Calculated properties

formula, case, functional, remark, result
a-SiO2 (1.4 free OH nm⁻²), "etch step (*O)3Si(OH) + HCl(g) → (*O)3SiCl + H2O(g) (HCl replacing OH), scission of the 1.62 Å bond at the Si with starting Si-O bonds of 1.62, 1.63, 1.65 and 1.66 Å, in-plane cell area 1.45 nm²", HSE06-D3(BJ)//r2SCAN+rVV10, "one patch of a glass that a learned potential made; one site of one small amorphous model; the surface is metastable, as it has a lower form", "theoretical band gap of the thin slab before the reaction step, including surface states 6.89 eV; vacuum-referenced highest occupied eigenvalue of the slab prior to the step -8.95 eV; lowest unoccupied level of the slab relative to the vacuum level before reaction -2.05 eV; theoretical Eg (thin slab with surface states, after the step, any gaseous product desorbed) 6.89 eV; vacuum-aligned highest occupied level of the product slab, free of gaseous products -8.90 eV; vacuum-referenced energy of the slab's lowest unoccupied state after reaction and desorption of any volatile product -2.01 eV"
"Ge(100)-(2×1), with one H on each dimer atom", "etch step F2(g) → F (on a further Ge) + F (on the site's own Ge), with none of the surface's bonds parted (the first reaction of F2 near the Ge-Ge back bond of (*Ge)2GeF2; once the site has reacted with 1 HF), 1.28 nm² cell", HSE06-D3(BJ)//r2SCAN+rVV10, "its electronic state is in doubt; its k-points omit Γ, so the gap may be too wide", theoretical bandgap of the thin slab with surface states in the adsorbed-product configuration 0.29 eV